Compound & Space group & Theory & Density of states N(E) averaged over approximately E$_{F}$ ± 0.4 eV [states/eV per atom] & Degree of spin polarisation around E$_{F}$ [%] & Largest on-site spin moment [μ_B] \\
\hline
NbNi$_{14}$Zn & P4/mmm, no. 123 & MS-B86bl & 0.937 & -57.97 & 0.957 \\